r2SCAN run on CoF4 (space group Cmc21) finished: density = 2.62 g/cm³, energy above competing phases = 67 meV/atom, cohesive energy = 3.39 eV/atom